PBEsol ΔSCF on r²SCAN+rVV10 geometries gives a surface Ga atom (bonded to 5 O; 2.7 Å below the adsorbate-free surface's top heavy atom) beside intact adsorbed AlCl3 on amorphous InGaZnO4 with 6.9 OH per nm² (coverage 0.86 per nm²) (remark: its lab check passed, but had no case like this; one small patch, and a learned potential made the glass; the surface is metastable, as it has a lower form; a bond of the surface opens) a core-level Ga 2p3/2 binding-energy shift (relative to the substrate's own line) of 0.54 eV.